Computed values

CdZn₃Se₃Te in Pmm2 was studied in Stillinger-Weber (force field), where its volume equals 25 Å^3/atom.

A (0 1 0) slab of Rh₂SiGe in Pmc2₁ (t_film = 19.3 Å) was studied in GGA-PBE, where its density of states within about 0.2 eV of the Fermi energy equals 0.347 states/eV per atom.

K₄Na₂MnCl₈ in I4/mmm was studied in GGA-PBEsol, where its calculated bandgap energy equals 2.4 eV.

Within LDA, HfZrCl₈ in P2 (remark: doubtful) is found to have a harmonic mean of the directional hole effective masses of 1.911 m0.